First-principles data

compound	symmetry	case	functional	result
PbSn3S2Se2	-	two-dimensional structure	PBEsol	average nearest-neighbour interatomic distance 2.642 angstrom; thickness t measured between outermost atomic centres 2.901 angstrom; lattice constant a 8.291 angstrom; lattice parameter b 8.518 angstrom; mean Sn–neighbor distance (3 nearest neighbors) 2.741 angstrom; mean Pb–neighbor distance (3 nearest neighbors) 2.837 angstrom
MoReS2Te2	Imm2	(110) surface, 5.1 Å film	PBE	average nearest-neighbour interatomic distance 2.483 angstrom; film thickness (nucleus to nucleus) 3.936 angstrom; closest atom–atom distance 2.320 angstrom
ordered Sc0.75Al0.25N (010) surface	P21/m, no. 11	4.6 Å film	PBEsol	average nearest-neighbour interatomic distance 1.968 angstrom; film thickness (nucleus to nucleus) 3.616 angstrom; closest atom–atom distance 1.835 angstrom
Cd2P3I (001) surface	C2/c, no. 15	7.4 Å film	PBEsol	average nearest-neighbour interatomic distance 2.459 angstrom; film thickness (nucleus to nucleus) 5.998 angstrom; closest atom–atom distance 2.187 angstrom
In2TeSe	-	sheet	PBE	average nearest-neighbour interatomic distance 2.741 angstrom; thickness t measured between outermost atomic centres 3.872 angstrom; lattice constant a 6.058 angstrom; lattice parameter b 8.482 angstrom; mean Se–neighbor distance (3 nearest neighbors) 2.706 angstrom; mean Te–neighbor distance (3 nearest neighbors) 2.899 angstrom
YB12 (001) surface	Fm-3m, no. 225	7.5 Å film	PBEsol	average nearest-neighbour interatomic distance 1.750 angstrom; film thickness (nucleus to nucleus) 6.009 angstrom; closest atom–atom distance 1.649 angstrom
CdO	F-43m	(110) surface, 5.4 Å film	PBEsol	average nearest-neighbour interatomic distance 2.100 angstrom; film thickness (nucleus to nucleus) 3.594 angstrom
Cu3Au-type Pt3V (111) surface	-	6.8 Å film	PBE	average nearest-neighbour interatomic distance 2.701 angstrom; film thickness (nucleus to nucleus) 4.476 angstrom; closest atom–atom distance 2.692 angstrom
Bi2S3	R-3m, no. 166	two-dimensional structure, 1 layer	r2SCAN+D3(BJ)	average nearest-neighbour interatomic distance 2.773 angstrom; thickness t measured between outermost atomic centres 6.617 angstrom; lattice constant a 4.005 angstrom
Ge2Si5C	I-4	(100) surface, 5.3 Å film	PBE	average nearest-neighbour interatomic distance 2.115 angstrom; film thickness (nucleus to nucleus) 4.989 angstrom; closest atom–atom distance 1.884 angstrom
Ga3InAs3Sb (010) surface	Cm, no. 8	8.3 Å film	PBEsol	average nearest-neighbour interatomic distance 2.492 angstrom; film thickness (nucleus to nucleus) 7.250 angstrom; closest atom–atom distance 2.426 angstrom
TlAgSe2 (11-20) surface	R3m, no. 160	8.7 Å film	PBEsol	average nearest-neighbour interatomic distance 2.570 angstrom; film thickness (nucleus to nucleus) 7.323 angstrom; closest atom–atom distance 2.508 angstrom
PtTe	R-3m	(10-11) surface, 6.8 Å film	PBEsol	average nearest-neighbour interatomic distance 2.586 angstrom; film thickness (nucleus to nucleus) 4.889 angstrom; closest atom–atom distance 2.547 angstrom
hexagonal CrSi2 (0001) surface	-	8.4 Å film	r2SCAN	average nearest-neighbour interatomic distance 2.384 angstrom; film thickness (nucleus to nucleus) 6.405 angstrom; closest atom–atom distance 2.330 angstrom
Ag	-	(111)-oriented film, about 12 Å thick, with Al for the outermost Ag	PBEsol	average nearest-neighbour interatomic distance 2.812 angstrom; thickness t measured between outermost atomic centres 9.270 angstrom; shortest interatomic distance between a substituted site and the remainder of the film 2.799 angstrom
delafossite CoPtO2 (11-20) surface	-	5.6 Å film	PBEsol	average nearest-neighbour interatomic distance 1.875 angstrom; film thickness (nucleus to nucleus) 4.189 angstrom; closest atom–atom distance 1.836 angstrom